Computed values

orthorhombic GaZnNi2 (Pmm2) | r2SCAN | ρ_calc: 7.57 g/cm3 | energy relative to competing phases: 94 meV atom⁻¹ | atomization energy per atom: 3.63 eV atom⁻¹ | Fermi-level density of states: 0.44 per eV per atom
Mg2SnS2Cl4 (P-3m1) | r2SCAN+rVV10 | calculated Kane energy parameter of the lowest vertical band-to-band transition: 0.00 eV
BaLaBiTe (P4/mmm) | r2SCAN | total magnetic moment per atom: 0.0 μB/atom
triclinic Bi4As4O11S (P1) | a fit to the RPA's screening (on r2SCAN's bands) | screening parameter: 1.29 Å⁻¹
monoclinic ZrHfSe2S4 (Pm) | r2SCAN+rVV10 | ρ_calc: 5.33 g/cm3 | energy relative to competing phases: 14 meV atom⁻¹ | atomization energy per atom: 5.16 eV atom⁻¹
rhombohedral Pd5SbTe4(0001) surface (R-3m) | r2SCAN | surface energy γ: 0.5 J/m^2
orthorhombic CaB2C16 (Cmmm) | r2SCAN | heat of formation: -0.1 eV atom⁻¹
monoclinic BiDy2PrCs4S8 (C2/m) | r2SCAN (remark: 4f moments left out) | total magnetic moment per atom: 0.0 μB/atom
monoclinic Ti3Bi2O9 (C2/c) | r2SCANh | heat of formation: -2.6 eV atom⁻¹
rhombohedral Pt3B2 (R-3c) | r2SCAN | line resistivity at 8 nm linewidth and 300 K (square cross-section, r2SCAN): 29.0 μΩ cm
rhombohedral ZrHfC2 (R-3m) | r2SCAN | vF (rms): 6.96 10⁵ m/s | unscreened plasma frequency along a: 3.47 eV | ħω_p,b: 3.47 eV | ħω_p,c: 3.49 eV
tetragonal Ir2ZrY4Si (I4/mcm) | PBEsol | total magnetic moment per atom: 0.0 μB/atom
hexagonal Sn3Ir2Ni (P-6m2) | r2SCAN, with independent particles | extinction coefficient κ of the film at a wavelength of 193 nm: 2.55 | n_film(193 nm): 1.96 | film thickness required to reach an optical density of 3 at 193 nm: 41 nm
GeNb2N4 (P41212) | r2SCAN | ρ_calc: 6.53 g/cm3 | atomization energy per atom: 5.92 eV atom⁻¹ | Fermi-level density of states: 0.23 per eV per atom
tetragonal LiBTe2 (I-42d) | DD-r2SCANH with spin-orbit coupling | calculated electronic band gap: 2.1 eV
cubic ZnMg3O4 (Pm-3m) | phonons at Γ and the response to a field (r2SCAN) | static dielectric constant εs (AMSET input): 12.3 | effective phonon energy for polar optical scattering: 80 meV
orthorhombic RhSrO3 (Pnma) | r2SCAN | heat of formation: -1.8 eV atom⁻¹
InAl2F7 (Pmc21) | HSE06 | calculated Eg^dir: 3.76 eV
monoclinic Mg2Si2As3P (C2) | r2SCAN, of the electrons alone, at long wavelengths | birefringence Δn: 0.069 | real part of the refractive index: 2.908
rhombohedral Al2IrRu2CoTi2(01-18) surface (R3m), no spin | r2SCAN (remark: may be polar) | surface energy γ: 2.8 J/m^2
trigonal Pa2Th2O9(0001) surface (P-3m1) | r2SCAN | valence band maximum below the vacuum level: 5.7 eV
triclinic BiOF2 (P-1) | HSE06+D3 | calculated Eg^dir: 2.69 eV | calculated Eg (with SOC): 2.30 eV | ρ_calc: 6.61 g/cm3 | energy relative to competing phases: 303 meV atom⁻¹
orthorhombic Ti3Sr3O8 (Pmma) | r2SCAN | heat of formation: -3.3 eV atom⁻¹
monoclinic MoTeO2F6 (Cm) | r2SCAN+rVV10 | atomic volume: 15 A^3/atom